According to RPBE ΔSCF on r2SCAN+rVV10 geometries, a Ge atom (in GeH; bonded to H, and to 3 Pd of the surface) of reacted GeH4 (split into GeH (on Pd) and 3 × H (on Pd)) on clean Pd(111) surface (areal coverage of 0.95 per square nanometer) (remark: not checked against measurements; a 3p hole stands in for the 3d one; other products may be lower) has an E_B(Ge 3d5/2) + Φ(adsorbate-free surface) − E_B(Ge 3d5/2 of Ge bonded to 4 H in gas-phase GeH4) of -2.48 eV. At the LC-ωPBE-D3(BJ)/SMD//B3LYP-D4 level, the aqueous cleavage of the Si-O bond of Si(CH3)3-OH (a cluster model of a low-k organosilicate) by OH⁻ (1 M etchant, 3 more waters treated explicitly, associative channel) (remark: this method missed its lab check; the change with temperature is unreliable) shows a log10(k_Eyring/s⁻¹) per bond at 80 °C with 1 mol/L etchant of -1.3.